Simulation summary

Br3 Ca1 In1 [No. 63]
functional: DFT-LDA
formation energy: -1.8 eV per atom

Ga4AsSb3 [Pmm2]
functional: r²SCAN
formation energy: -0.3 eV per atom

MoRh2Cu [Pmmm]
functional: r²SCAN+SOC
formation energy: -0.1 eV per atom

Bi1 F4 Tl1 [No. 166]
functional: WC
formation energy: -2.2 eV per atom

Ba2ZrTiO6 [Fm-3m]
functional: DFT-LDA
remark: doubtful: it includes the strain energy of another functional's geometry
formation energy: -3.6 eV per atom

In1 Ni2 Y1 [No. 166]
functional: HSE
formation energy: -0.4 eV per atom

C4 Hf1 Sn2 Ti1 [No. 156]
functional: PET-OMat-S (machine-learned potential)
formation energy: 0.3 eV per atom

Al1 In1 Te2 [No. 140]
functional: SG4
formation energy: -0.3 eV per atom

C1 Hf2 N2 Nb1 [No. 107]
functional: r²SCAN
formation energy: -1.4 eV per atom

Al1 Ge1 Y1 [No. 187]
functional: RPA@r²SCAN
formation energy: -0.7 eV per atom

In3AlN3P [P3m1]
functional: MACE-MPA-0 (machine-learned potential)
formation energy: -0.2 eV per atom

ZnInAsSe [R3m]
functional: r²SCAN+D3(BJ)
remark: doubtful: it includes the strain energy of another functional's geometry
formation energy: -0.6 eV per atom

S1 Se5 Ti2 Zr1 [No. 156]
functional: r²SCAN+rVV10
formation energy: -1.4 eV per atom

Ba1 Mo1 O6 Sb1 [No. 149]
functional: HSE
formation energy: -2.0 eV per atom

CaMg2Se3 [P-3m1]
functional: WC
remark: doubtful: it includes the strain energy of another functional's geometry
formation energy: -1.5 eV per atom

CdPdNiIn [F-43m]
functional: SevenNet-l3i5 (machine-learned potential)
formation energy: -0.2 eV per atom